1. orthorhombic Fe$_5$PdNi$_6$ [Cmmm], -1.5% uniaxial deformation along [100]: vdW-DF2 calculated E$_{gap}$ 0.00 eV